| Formula | Case | Theory | Remark | Result |
|---|---|---|---|---|
| methylated amorphous SiO2 as a model for SiOCH, with 2.8 Si–CH3 nm⁻² and 1.4 OH nm⁻² | reaction Mo(C6H6)2 → Mo(C6H6)* + C6H6, in-plane cell area 1.45 nm² | rev-vdW-DF2//r2SCAN+rVV10 | r2SCAN+rVV10 missed its lab check on barriers; a lower path may exist; from a constrained structure, not a true saddle; one patch of a glass that a learned potential made; the slab may have a lower form | activation energy Ea referenced to the adsorbed state 1.46 eV |
| amorphous TiO2 with 4.1 OH per 100 Å² of surface | reaction aniline → aniline* (which only swaps a proton with the surface), in-plane cell area 1.46 nm² | r2SCAN+rVV10 | this method missed its lab check on barriers; one patch of a glass that a learned potential made; the saddle may be that of another motion; the step only swaps a proton, and leaves the molecule whole | activation energy Ea referenced to the adsorbed state 1.17 eV; ETS − E(separated reactants) -0.13 eV |
| non-crystalline Si3N4 with 4.3 surface NH2 and 4.3 surface NH per square nanometer | reaction N-H* + Hf(OiPr)4 → N-Hf(OiPr)3* + iPrOH (Hf(OiPr)4 = tetraisopropoxohafnium) at a full inhibitor layer of acetic acid (bound by AcOH + NH2* → C2H3O2* + NH3; 4.3 per nm²), in-plane cell area 1.16 nm² | optB88-vdW//r2SCAN+rVV10 | not checked against measurements; crowded by its periodic images; its edge-sharing tetrahedra may be unusually reactive; one patch of a glass that a learned potential made; the slab has a lower form | activation energy Ea referenced to the adsorbed state 1.67 eV |
| otherwise clean Si(001)-(2×1) with one subsurface Ge atom directly below the reaction site | reaction H* + H* → H2(g) (recombinative desorption) at neighbouring atoms of two dimers in one row (Si-H and Si-H), in-plane supercell area 2.36 nm² | rev-vdW-DF2//r2SCAN+rVV10 | r2SCAN+rVV10 missed its lab check on barriers; a bare dimer is flat rather than buckled in some state | forward activation energy 1.99 eV; reverse activation energy from the adsorbed products 0.03 eV |
| otherwise clean Si(001)-(2×1) with one subsurface As atom directly below the reaction site | reaction H* + H* → H2(g) (recombinative desorption) at neighbouring atoms of two dimers in one row (Si-H and Si-H), in-plane supercell area 2.36 nm² | r2SCAN+rVV10 | this method missed its lab check on barriers; a bare dimer is flat rather than buckled in some state; its electronic state is in doubt; the path was followed in a higher electronic state | forward activation energy 2.36 eV; reverse activation energy from the adsorbed products 0.13 eV |
| amorphous-phase Si2N2O | reaction Si-O + NH3 → Si-NH2 + H-O of one molecule with one Si-O bond, scission of a representative 1.61 Å bond, with 3 O and 1 N around the attacked silicon and 2 Si subtending 122° at the leaving oxygen | rev-vdW-DF2 on r2SCAN+rVV10 geometries | barely checked against measurements; a learned potential made the glass; other bonds change too; probably about 0.2 eV too low, to judge by coupled cluster on molecules; includes the molecule's move from another atom, where it may react more easily; the attacked bond doesn't fully break | activation energy Ea from the lowest-energy pre-reaction state at the bond 2.62 eV |
| GaAs(110), with one OH on each top Ga and one H on each top As | etch step *Ga + *AsH2 + HF(g) → *Ga-F + AsH3(g) (HF turning AsH2 into AsH3; once the site has reacted with 1 HF), 1.35 nm² slab cell | rev-vdW-DF2//r2SCAN+rVV10 | not checked against measurements; a higher saddle may lie on the way; a lower path may exist; a surface atom is also pulled from its site; the saddle covers only a later part of the step; the surface is metastable, as it has a lower form | activation energy Ea, referenced to the adsorbed state 1.22 eV; transition-state energy vs. reactants at infinite separation 0.34 eV |
| B/P co-doped amorphous silica (3 B and 2 P per 14 Si, Si28B6P4O75 supercell) | reaction P=O + NH3 → P(NH2)-OH of one molecule with one P=O bond, reaction at one representative 1.45 Å bond, the attacked phosphorus lying 1.45, 1.57, 1.57 and 1.60 Å from its four bonded O atoms, the double-bonded oxygen joined to 1 P | rev-vdW-DF2 on r2SCAN+rVV10 geometries | barely checked against measurements; the glass is a bond-switching model; other bonds change too; probably about 0.2 eV too low, to judge by coupled cluster on molecules; includes the molecule's move from another atom, where it may react more easily | activation energy Ea from the lowest-energy pre-reaction state at the bond 1.10 eV |
| otherwise H-covered 4H-SiC(0001) with bilayer steps | reaction F* + H* → HF(g) (recombinative desorption) at two neighbouring atoms of a step's edge (C-F and C-H), 2.62 nm² cell | RPBE//r2SCAN+rVV10 | r2SCAN+rVV10 missed its lab check on barriers; a higher saddle may lie on the way; a spin crossing wasn't calculated; other bonds change too; the surface rearranged as it relaxed | forward activation energy 2.93 eV |
| bare TiN(100) | reaction EtOH → C2H5O* + H* (by C-H scission, with the H going to the surface's N; EtOH = ethanol), 1.16 nm² cell | RPBE//r2SCAN+rVV10 | r2SCAN+rVV10 missed its lab check on barriers | activation energy Ea referenced to the adsorbed state 1.54 eV; ETS − E(separated reactants) 1.48 eV |
| amorphous Al2O3 with 7.2 OH per nm² | reaction CoCp(CO)2 → Co(C5H5)(CO)* + CO (CoCp(CO)2 = dicarbonyl(cyclopentadienyl)cobalt), 1.11 nm² cell | optB88-vdW//r2SCAN+rVV10 | r2SCAN+rVV10 missed its lab check on barriers; includes a surface proton's move; one patch of a glass that a learned potential made; the slab has a lower form | activation energy Ea referenced to the adsorbed state 1.58 eV |
| bare Pt(111) surface | reaction RuO4 → RuO3* + O* (dissociative adsorption), in-plane supercell area 1.07 nm² | rev-vdW-DF2//r2SCAN+rVV10 | r2SCAN+rVV10 missed its lab check on barriers; a structure isn't fully relaxed; its electronic state is in doubt | Ea (relative to the adsorbed state) 0.64 eV |
| Si(001) 2×1 surface without co-adsorbates | reaction SiH3* → SiH2* + H* (decomposition of an adsorbed fragment; the group's H moves to a surface Si atom that is bonded to its site, and its Si atom bonds to a surface Si atom that is bonded to its site) at neighbouring atoms of two dimers in one row (Si-SiH3 and Si-H), in-plane supercell area 2.36 nm² | HSE06-D3(BJ)//r2SCAN+rVV10 | r2SCAN+rVV10 missed its lab check on barriers; a state with two lone dangling bonds may have a lower, spin-polarized form | forward activation energy 0.63 eV; barrier for the reverse reaction 0.84 eV |
| aminated monoclinic HfO2(001), with 3.8 bridging NH2 and 3.8 bridging OH per nm² | etch step *Hf + *OH + HI(g) → *Hf-I + H2O(g) (HI turning OH into H2O), 1.06 nm² cell | RPBE//r2SCAN+rVV10 | not checked against measurements; the surface is metastable, as it has a lower form | activation energy Ea, referenced to the adsorbed state 0.11 eV; transition-state energy vs. reactants at infinite separation 0.30 eV |
| amorphous InGaZnO4 with 6.9 OH per 100 Å² of surface | reaction aniline → NHPh* + H* (by N-H scission), in-plane cell area 1.16 nm² | ωB97M-V//r2SCAN+rVV10 | r2SCAN+rVV10 missed its lab check on barriers; one patch of a glass that a learned potential made; the slab has a lower form | activation energy Ea referenced to the adsorbed state 0.58 eV; ETS − E(separated reactants) -0.70 eV |
| Ge(111), with one H on each top Ge atom | etch step (*Ge)3GeH + HBr(g) → (*Ge)2GeHBr + *GeH (HBr breaking the Ge-Ge back bond), 1.25 nm² cell | r2SCAN+rVV10 | this method missed its lab check on barriers | forward barrier from the adsorbed state 1.57 eV; relative TS energy (separated reactants = 0) 1.42 eV; reverse activation barrier 1.22 eV; largest energy rise from any state to a later one on the reaction profile (overall barrier) 1.57 eV |
| Cu2O(100) with 5.6 bridging OH per 100 Å² (model for the native oxide on copper) | reaction Mo(NMe2)4 → Mo(NMe2)3* + NMe2* (with further changes of bonds; Mo(NMe2)4 = tetrakis(dimethylamido)molybdenum), in-plane cell area 1.43 nm² | optB88-vdW//r2SCAN+rVV10 | r2SCAN+rVV10 missed its lab check on barriers; a lower path may exist; its electronic state is in doubt | activation energy Ea referenced to the adsorbed state 0.80 eV; ETS − E(separated reactants) -0.36 eV |
| otherwise clean Si(001)-(2×1) with one subsurface P atom directly below the reaction site | reaction GeH3* → GeH2* + H* (decomposition of an adsorbed fragment; the group's H moves to a surface Si atom that is three or more bonds from its site, and its Ge atom bonds to a surface Si atom that is two bonds from its site) at the two atoms of one dimer (Si-GeH3 and Si-H), in-plane supercell area 2.36 nm² | rev-vdW-DF2//r2SCAN+rVV10 | r2SCAN+rVV10 missed its lab check on barriers; a bare dimer is flat rather than buckled in some state; its electronic state is in doubt | forward activation energy 0.74 eV; barrier for the reverse reaction 1.62 eV |
| clean Ge(001)-2×1 | reaction BH3(g) → BH2* + H* (dissociative adsorption; BH2 goes to the Ge atom and H to the Sn atom) at neighbouring atoms of two dimers in one row (bare Ge and bare Sn), 2.56 nm² cell | HSE06-D3(BJ)//r2SCAN+rVV10 | r2SCAN+rVV10 missed its lab check on barriers; a higher saddle may lie on the way | Ea (relative to the adsorbed state) 1.11 eV; saddle-point energy relative to the separated reactants -0.34 eV; barrier for the reverse reaction 0.37 eV |
| bare Cu(111) surface | reaction C2H5S* → C2H4 + SH* at a full inhibitor layer of ethanethiol (bound by EtSH → C2H5S* + ½ H2; 6.1 per nm²), in-plane cell area 1.48 nm² | RPBE//r2SCAN+rVV10 | r2SCAN+rVV10 missed its lab check on layers' densities and losses | barrier height 1.72 eV; reaction energy to the adsorbed products 0.65 eV; reaction energy ΔE, products fully separated 0.54 eV; desorption energy of the gaseous by-product -0.11 eV |
| bare Ru(0001) surface | reaction PhPO3H2 → C6H6O3P* + H* (by C-H scission; PhPO3H2 = phenylphosphonic acid), in-plane cell area 1.01 nm² | r2SCAN+rVV10 | this method missed its lab check on barriers | activation energy Ea referenced to the adsorbed state 0.82 eV; ETS − E(separated reactants) -3.03 eV |
| monolayer MoS2, with one top S in 16 missing | etch step SOCl2(g) → Cl (on 3 Mo) + SOCl (near the surface, with no covalent bond to it) (SOCl2 breaking its S-Cl bond), A_cell = 1.40 nm² | rev-vdW-DF2//r2SCAN+rVV10 | not checked against measurements; the path was followed in a higher electronic state | forward barrier from the adsorbed state 0.12 eV; relative TS energy (separated reactants = 0) -0.28 eV; reverse activation barrier 0.80 eV; largest energy rise from any state to a later one on the reaction profile (overall barrier) 0.12 eV |
| amorphous Ta2O5 with 4.7 OH per 100 Å² of surface | reaction C4H12NOSi* + H2O → C4H13NOSi + OH* at a full inhibitor layer of bis(dimethylamino)dimethylsilane (bound by SiMe2(NMe2)2 + H* → SiC4H12N* + C2H7N; 3.1 per nm²), in-plane cell area 1.27 nm² | rev-vdW-DF2//r2SCAN+rVV10 | r2SCAN+rVV10 missed its lab check on layers' densities and losses; a lower path may exist; one patch of a glass that a learned potential made; the products lie above the transition state; the slab has a lower form | activation energy Ea referenced to the adsorbed state 0.65 eV; ETS − E(separated reactants) 0.08 eV |